Simulation summary

DFT-r2SCAN predicts that the (100) surface of Hf2TiN3 (C2/m) (13.2 Å film) (remark: doubtful) has an average DOS within approximately ±0.2 eV of the Fermi level of 0.361 states/eV per atom.
DFT (LDA) gives trigonal CuAl2 (P-3m1, trigonal) an average DOS within approximately ±0.2 eV of the Fermi level of 0.269 states/eV per atom.
DFT-PBE gives a (0001) film of Ge3N4 (about 8 Å thick, with P for the outermost N) an average nearest-neighbor distance of 1.838 Å, a separation of the outermost nuclei along the surface normal of 8.689 Å and a substituent–host NN distance in the slab of 2.361 Å.
optB88-vdW predicts that hexagonal MoN (P6_3/mmc, hexagonal) has an average DOS within approximately ±0.4 eV of the Fermi level of 0.426 states/eV per atom.
DFT-PBEsol predicts that a neutral Zn-site vacancy (V_Zn) in zinc-blende ZnS (32-atom supercell) (remark: doubtful: the moment doesn't fit the electron count, so bands are partly filled on this k-mesh) has a M_tot per cell of 0.876 Bohr magnetons and a maximum local spin moment of 0.084 Bohr magnetons.
RPBE predicts that Cu incorporated on the Fe sublattice (Cu_Fe) in C15 Fe2Lu (dopant: Cu, 25%) has an average DOS within approximately ±0.4 eV of the Fermi level of 1.002 states/eV per atom, an electron spin polarization in an energy window around EF of -43.62 %, a M_tot per cell of 5.022 Bohr magnetons and a maximum local spin moment of 1.981 Bohr magnetons.
RPBE gives the (11-20) facet of hexagonal MoP (P-6m2, hexagonal) (9.6 Å thick layer) a vacuum work function of 4.43 eV.
DFT-PBEsol predicts that orthorhombic Hf2SiGeO8 (Cmmm, orthorhombic) has an effective mass of electrons of 0.40 m_0.
DFT-PBE predicts that Sc incorporated on the Zr sublattice (Sc_Zr) (site 2 of 3) in triclinic Zr5HfN6 (P-1, triclinic) (substitution level 1/10) (remark: doubtful: it includes the strain energy of another functional's geometry) has a ΔE_sub of -0.63 eV.
DFT-PBEsol gives NiCu9 (P-6m2) an enthalpy of formation of 0.01 eV/atom.
GFN1-xTB (tight binding) predicts that cubic Ga4AsP3 (P-43m, cubic) has a longitudinal sound velocity vl (polycrystalline) of 5.260 km/s, a polycrystalline transverse sound velocity of 2.919 km/s and an elastic Debye temperature θD of 341.2 K.
RPBE gives the (11-20) facet of trigonal AlGaB2N4 (P3m1, trigonal) (5.8 Å thick layer) a valence band maximum below the vacuum level of 4.95 eV.